SnGe4SSe4 in R3m by SG4 (remark: doubtful: it relaxed to a cell whose proportions differ from the given one's by over 8%) → formation energy -0.3 eV per atom
In6PAs2Sb3 in P3m1 by DFT-HSE06 (remark: doubtful: it includes the strain energy of another functional's geometry) → formation energy -0.2 eV per atom
chalcopyrite GaAlAs2 in I-42d by PET-OMat-S (machine-learned potential) → formation energy -0.4 eV per atom
Ag2Si in P4/nmm by vdW-DF2 → formation energy 0.4 eV per atom
BaSrPtCl in P21/m by DFT-r2SCAN → formation energy -1.6 eV per atom
In4Se3 (tetraindium triselenide) in R-3m by DFT-r2SCAN → formation energy -0.5 eV per atom
MgCdGe2P3As in P1 by DFT-PBEsol → formation energy -0.2 eV per atom
Pb4Cd2S3Se3 in C2/m by r2SCAN+rVV10 (remark: doubtful: it includes the strain energy of another functional's geometry) → formation energy -0.7 eV per atom
Tl2SBr3Cl3 in Fmm2 by optPBE-vdW → formation energy -0.7 eV per atom
Cd2Mg3ZnSe6 in P1 by MACE-MPA-0 (machine-learned potential) → formation energy -1.0 eV per atom
Cd4S3Se in Pmm2 by DFT-r2SCAN → formation energy -0.8 eV per atom
KAgF2 in R-3m by DFT (LDA) → formation energy -1.9 eV per atom
CaMg2Cu2 in I4/mmm by DFT (LDA) → formation energy -0.1 eV per atom
Na2SnMg2Te4 in C2/m by DFT (LDA) (remark: doubtful: it includes the strain energy of another functional's geometry) → formation energy -0.7 eV per atom
HgZn3S2Se2 in Pmm2 by rSCAN → formation energy -0.7 eV per atom
La2Sc2InN5 in R3m by r2SCAN+D3(BJ) → formation energy -1.4 eV per atom
Mg2Zn2S3Se in R3m by DFT-PBEsol → formation energy -1.1 eV per atom
Cs2Rb6TeSe3 in Fmm2 by N12 → formation energy -0.9 eV per atom
InGa2N3 in P3m1 by DFT-HSE06 → formation energy -0.3 eV per atom
CdZn4SSe4 in I-4m2 by DFT (LDA) → formation energy -0.7 eV per atom
SnSe2 (stannic selenide) in Fdd2 by SG4 → formation energy -0.3 eV per atom [experimental value: SnSe2 (P-3m1): formation enthalpy -124.7 kJ/mol (298 K)]
Zr2BC in Amm2 by rVV10 → formation energy -0.4 eV per atom
InAl2As2Sb in Pm by MACE-MPA-0 (machine-learned potential) → formation energy -0.3 eV per atom
Li2MgZnBi2 in P-4m2 by DFT (LDA) → formation energy -0.3 eV per atom